Simulation summary

[RPBE] W at the Σ9 (114)[1-10] symmetric tilt grain boundary in fcc Rh, one solute atom per 1.23 nm² (remark: the same calculation in r2SCAN missed its lab check): segregation energy at the most stable site, relative to a substitutional site in bulk Rh (negative = favorable segregation) = -0.14 eV
[DFT-PBEsol] Cu at the Rh/TiN coincidence phase boundary with (111) planes facing each other and N-terminated TiN, one solute atom per 1.00 nm², matched at 16:13 surface cells, rotated by 13.9°, TiN strained by -0.4% and -0.4% (remark: not checked against measurements; an idealized interface, with no sites tried inside the TiN): segregation energy at the most stable site, relative to a substitutional site in bulk Rh (negative = favorable segregation) = -0.49 eV
[RPBE] P at the Rh/β-Si3N4 coincidence phase boundary, (111) plane of Rh against (0001) plane of β-Si3N4, one solute atom per 1.56 nm², matched at 25:3 surface cells, rotated by 30°, Si3N4 strained by 2% and 2% (remark: not checked against measurements; an idealized interface, with no sites tried inside the Si3N4): segregation energy at the most stable site, relative to a substitutional site in bulk Rh (negative = favorable segregation) = -1.75 eV
[RPBE] interfacial Co in the Rh(111)/Ta-TaN(0001) coincidence interface (Ta-terminated TaN, WC structure type), one solute atom per 1.00 nm², matched at 16:13 surface cells, rotated by 13.9°, TaN strained by 1.5% and 1.5% (remark: not checked against measurements; an idealized interface, with no sites tried inside the TaN): segregation energy at the most stable site, relative to a substitutional site in bulk Rh (negative = favorable segregation) = -0.04 eV